Calculated properties

1. gas-phase reaction Si(OEt)4 → Si(OH)(OEt)3 + C2H4: transition-state theory on r²SCAN-D4//PBE0-D3(BJ) (remark: not checked against measurements) log10 k∞ (s⁻¹) at 200 °C -12.9, log10 k∞ (s⁻¹) at 300 °C -8.1, log10 k∞ (s⁻¹) at 400 °C -4.7
2. gas-phase reaction SiF3(NHEt) → SiF3(NH2) + C2H4: transition-state theory on ωB97M-V//PBE0-D3(BJ) (remark: not checked against measurements) log10 k∞ (s⁻¹) at 200 °C -21.3, log10 k∞ (s⁻¹) at 300 °C -15.2, log10 k∞ (s⁻¹) at 400 °C -10.9
3. gas-phase reaction La(NMe2)3 → LaH(NMe2)2 + MeN=CH2: transition-state theory on r²SCAN-D4//PBE0-D3(BJ) (remark: not checked against measurements; the saddle lies below the separated products) log10 k∞ (s⁻¹) at 200 °C -2.0, log10 k∞ (s⁻¹) at 300 °C 1.7, log10 k∞ (s⁻¹) at 400 °C 4.4
4. gas-phase reaction SbH2(iBu) → SbH3 + Me2C=CH2: transition-state theory on ωB97M(2)//PBE0-D3(BJ) (remark: not checked against measurements) log10 k∞ (s⁻¹) at 200 °C -14.4, log10 k∞ (s⁻¹) at 300 °C -9.5, log10 k∞ (s⁻¹) at 400 °C -6.0
5. gas-phase reaction Bi(NEt2)3 → Bi(NHEt)(NEt2)2 + C2H4: transition-state theory on r²SCAN-D4//PBE0-D3(BJ) (remark: not checked against measurements) log10 k∞ (s⁻¹) at 200 °C -12.8, log10 k∞ (s⁻¹) at 300 °C -8.3, log10 k∞ (s⁻¹) at 400 °C -5.0
6. the gas-phase reaction Se(nPr)2 → SeH(nPr) + propene: transition-state theory on PBE0-D3(BJ) (remark: not checked against measurements) log10 k∞ (s⁻¹) at 200 °C -15.9, log10 k∞ (s⁻¹) at 300 °C -10.6, log10 k∞ (s⁻¹) at 400 °C -6.9
7. gas-phase reaction Hf(NMe2)3(NiPr2) → HfH(NMe2)3 + iPrN=CMe2: transition-state theory on r²SCAN-D4//PBE0-D3(BJ) (remark: not checked against measurements; the saddle lies below the separated products) log10 k∞ (s⁻¹) at 200 °C -4.0, log10 k∞ (s⁻¹) at 300 °C -1.0, log10 k∞ (s⁻¹) at 400 °C 1.1
8. gas-phase reaction SiH2(NHtBu)2 → SiH2(NH2)(NHtBu) + Me2C=CH2: transition-state theory on ωB97M(2)//PBE0-D3(BJ) (remark: not checked against measurements) log10 k∞ (s⁻¹) at 200 °C -20.7, log10 k∞ (s⁻¹) at 300 °C -14.8, log10 k∞ (s⁻¹) at 400 °C -10.6
9. gas-phase reaction GaMe2(O2CH) → GaHMe2 + CO2: transition-state theory on ωB97M-V//PBE0-D3(BJ) (remark: not checked against measurements) log10 k∞ (s⁻¹) at 200 °C -3.5, log10 k∞ (s⁻¹) at 300 °C -0.5, log10 k∞ (s⁻¹) at 400 °C 1.6
10. the gas-phase reaction SnH3(OSiMe3) → SnH2 + SiMe3(OH): transition-state theory on r²SCAN-D4//PBE0-D3(BJ) (remark: not checked against measurements) log10 k∞ (s⁻¹) at 200 °C -8.0, log10 k∞ (s⁻¹) at 300 °C -4.3, log10 k∞ (s⁻¹) at 400 °C -1.7
11. gas-phase reaction HfCl3(NHMe) → HfHCl3 + HN=CH2: transition-state theory on PBE0-D3(BJ) (remark: not checked against measurements; the saddle lies below the separated products) log10 k∞ (s⁻¹) at 200 °C -9.5, log10 k∞ (s⁻¹) at 300 °C -5.1, log10 k∞ (s⁻¹) at 400 °C -2.4
12. gas-phase reaction Hf(OMe)3(OtBu) → Hf(OH)(OMe)3 + Me2C=CH2: transition-state theory on r²SCAN-D4//PBE0-D3(BJ) (remark: not checked against measurements) log10 k∞ (s⁻¹) at 200 °C -12.0, log10 k∞ (s⁻¹) at 300 °C -7.5, log10 k∞ (s⁻¹) at 400 °C -4.3
13. gas-phase reaction Li(NEt2) → LiH + EtN=CHMe: transition-state theory on PBE0-D3(BJ) (remark: not checked against measurements; the saddle lies below the separated products) log10 k∞ (s⁻¹) at 200 °C 1.4, log10 k∞ (s⁻¹) at 300 °C 4.4, log10 k∞ (s⁻¹) at 400 °C 6.4
14. gas-phase reaction AlCl2(OEt) → AlHCl2 + MeCHO: transition-state theory on r²SCAN-D4//PBE0-D3(BJ) (remark: not checked against measurements; the saddle lies below the separated products) log10 k∞ (s⁻¹) at 200 °C -3.1, log10 k∞ (s⁻¹) at 300 °C 0.7, log10 k∞ (s⁻¹) at 400 °C 2.6
15. gas-phase reaction In(OiPr) → InH + Me2CO: transition-state theory on CCSD(T)//ωB97M-V (remark: not checked against measurements; the saddle lies below the separated products) log10 k∞ (s⁻¹) at 200 °C -1.3, log10 k∞ (s⁻¹) at 300 °C 1.2, log10 k∞ (s⁻¹) at 400 °C 3.0
16. the gas-phase reaction AlCl2(NiPr2) → AlCl2(NHiPr) + propene: transition-state theory on PBE0-D3(BJ) (remark: not checked against measurements) log10 k∞ (s⁻¹) at 200 °C -17.8, log10 k∞ (s⁻¹) at 300 °C -12.3, log10 k∞ (s⁻¹) at 400 °C -8.5